Simulation summary

r2SCAN meta-GGA run on tetragonal Co2Ni (space group #139) finished: length of lattice vector a = 2.472 angstrom, unit-cell edge length c = 10.50 angstrom, density ρ = 9.137 g/cm^3, avg. NN distance r_NN = 2.461 angstrom, minimum interatomic distance = 2.455 angstrom
r2SCAN meta-GGA run on rhombohedral Y3MoO6 (space group #148) finished: length of lattice vector a = 9.480 angstrom, unit-cell edge length c = 10.90 angstrom
r2SCAN meta-GGA run on TiV2Si6 (space group C222), Fe substituting for V, 1 in 8 finished: length of lattice vector a = 4.592 angstrom, cell length b = 7.905 angstrom, unit-cell edge length c = 6.372 angstrom, average distance from the dopant site to its 10 nearest neighbors = 2.579 angstrom, relative change in volume per atom = -0.874 %
r2SCAN meta-GGA run on tetragonal K2CdGeO4 (space group #82), Pb_Ge, 1 in 4 finished: length of lattice vector a = 5.975 angstrom, unit-cell edge length c = 7.678 angstrom, average distance from the dopant site to its 4 nearest neighbors = 2.062 angstrom, relative change in volume per atom = 3.399 %
HSE06 hybrid DFT run on tetragonal Mg2SiTe4 (space group #121) finished: length of lattice vector a = 6.631 angstrom, unit-cell edge length c = 11.05 angstrom
r2SCAN meta-GGA run on Ta3TiVC5 (space group I4mm) finished: length of lattice vector a = 3.107 angstrom, unit-cell edge length c = 21.90 angstrom
r2SCAN meta-GGA run on C16 Al2Cu, Mn_Cu, 6.25% Mn finished: length of lattice vector a = 6.026 angstrom, unit-cell edge length c = 4.780 angstrom, average distance from the dopant site to its 10 nearest neighbors = 2.540 angstrom, relative change in volume per atom = 0.479 %
DFT (PBEsol) run on zinc-blende cadmium selenide (space group #216) finished: length of lattice vector a = 6.082 angstrom; vs experiment: a = 6.05 Å (cubic, 300 K)
r2SCAN meta-GGA run on CuPN2 (space group Fdd2) finished: length of lattice vector a = 6.308 angstrom, cell length b = 6.308 angstrom, unit-cell edge length c = 7.671 angstrom, density ρ = 5.332 g/cm^3, avg. NN distance r_NN = 1.757 angstrom, mean interatomic distance between nitrogen and its 2 nearest neighbouring atoms = 1.643 angstrom
r2SCAN meta-GGA run on monoclinic Zr4BN2 (space group #11) finished: length of lattice vector a = 3.325 angstrom, cell length b = 11.18 angstrom, unit-cell edge length c = 5.620 angstrom
r2SCAN meta-GGA run on Si4GeSn3 (space group Cm) finished: length of lattice vector a = 7.188 angstrom, cell length b = 4.152 angstrom, unit-cell edge length c = 13.76 angstrom, density ρ = 4.377 g/cm^3, avg. NN distance r_NN = 2.475 angstrom, mean interatomic distance between germanium and its 4 nearest neighbouring atoms = 2.601 angstrom
r2SCAN meta-GGA run on MnV2O4 (space group I41/amd) (remark: not the ground state) finished: length of lattice vector a = 6.003 angstrom, unit-cell edge length c = 8.487 angstrom
r2SCAN meta-GGA run on tetragonal platinum(II) sulfide (space group #131), Mo_Pt, 12.5% Mo finished: length of lattice vector a = 3.510 angstrom, unit-cell edge length c = 6.194 angstrom, average distance from the dopant site to its 4 nearest neighbors = 2.451 angstrom, relative change in volume per atom = 2.175 %
r2SCAN meta-GGA run on In3O4 (space group I41/amd) finished: length of lattice vector a = 6.566 angstrom, unit-cell edge length c = 9.277 angstrom
HSE06 hybrid DFT run on monoclinic Na5AuCl4 (space group #12) finished: length of lattice vector a = 13.55 angstrom, cell length b = 4.005 angstrom, unit-cell edge length c = 10.03 angstrom, density ρ = 3.183 g/cm^3, avg. NN distance r_NN = 2.804 angstrom, conventional unit cell angle β = 119.6 deg
r2SCAN meta-GGA run on cubic Laves phase TaCo2, Ru_Ta, 1 in 8 finished: length of lattice vector a = 6.726 angstrom, average distance from the dopant site to its 16 nearest neighbors = 2.778 angstrom, relative change in volume per atom = -1.271 %
HSE06 hybrid DFT run on rhombohedral Na4AgI5 (space group #166), K_Na (site 1 of 2), 1 in 16 finished: length of lattice vector a = 4.562 angstrom, unit-cell edge length c = 55.85 angstrom, average distance from the dopant site to its 6 nearest neighbors = 3.391 angstrom, relative change in volume per atom = 1.598 %
r2SCAN meta-GGA run on tetragonal HgCoC4N4Se4 (space group #82), B_C, 12.5% B finished: length of lattice vector a = 11.26 angstrom, unit-cell edge length c = 4.906 angstrom, d_avg (doped site to nearest atom) = 1.292 angstrom, relative change in volume per atom = 0.444 %
r2SCAN meta-GGA run on tetragonal NaAuC2 (space group #123), Ag_Au, 1 in 16 finished: length of lattice vector a = 3.726 angstrom, unit-cell edge length c = 5.208 angstrom, average distance from the dopant site to its 2 nearest neighbors = 2.022 angstrom, relative change in volume per atom = 0.058 %
r2SCAN meta-GGA run on Ga7AlN6P2 (space group P3m1) finished: length of lattice vector a = 3.326 angstrom, unit-cell edge length c = 22.08 angstrom
r2SCAN meta-GGA run on In4Ga4As3Sb5 (space group Pmm2) finished: length of lattice vector a = 4.360 angstrom, cell length b = 4.374 angstrom, unit-cell edge length c = 24.75 angstrom
r2SCAN meta-GGA run on hexagonal Y2Cu2Te (space group #187), Mn_Cu (site 2 of 2), 5.56% Mn finished: length of lattice vector a = 4.125 angstrom, unit-cell edge length c = 7.904 angstrom, average distance from the dopant site to its 3 nearest neighbors = 2.406 angstrom, relative change in volume per atom = 0.563 %
r2SCAN meta-GGA run on C15 NbCo2 (space group Fd-3m), Si substituting for Co, 1 in 16 finished: length of lattice vector a = 6.684 angstrom, average distance from the dopant site to its 6 nearest neighbors = 2.346 angstrom, relative change in volume per atom = 0.416 %
HSE06 hybrid DFT run on NaH3Co2Mo2O10 (space group C2/m), N substituting for O (next to 1 Mo), 1 in 20 finished: length of lattice vector a = 9.360 angstrom, cell length b = 6.403 angstrom, unit-cell edge length c = 7.661 angstrom, d_avg (doped site to nearest atom) = 1.797 angstrom, relative change in volume per atom = 0.156 %